| crystal | space group | system | method | remark | result |
|---|---|---|---|---|---|
| zinc-blende AlP | F-43m | In on Al's site, neutral, 1e20 defects/cm³ | r2SCAN + T-matrix and Boltzmann transport | this method missed its lab check | mean rate of pure mass-difference scattering of phonons by defects at 1 THz 0.44 ns⁻¹; mean rate of pure mass-difference scattering of phonons by defects at 1.5 THz 3.3 ns⁻¹; mean rate of pure mass-difference scattering of phonons by defects at 2 THz 22 ns⁻¹; mean rate of pure mass-difference scattering of phonons by defects at 3 THz 220 ns⁻¹; mean rate of pure mass-difference scattering of phonons by defects at 4 THz 74 ns⁻¹; mean rate of pure mass-difference scattering of phonons by defects at 6 THz 56 ns⁻¹ |
| an isolated pair of neutral Li and B atoms | - | lowest electronic state found, spin-unrestricted | scalar-relativistic r2SCAN | - | net number of unpaired electrons at 0.05 Å 2; net number of unpaired electrons at 0.07 Å 2; net number of unpaired electrons at 0.1 Å 2; net number of unpaired electrons at 0.125 Å 2; net number of unpaired electrons at 0.15 Å 2; net number of unpaired electrons at 0.2 Å 2 |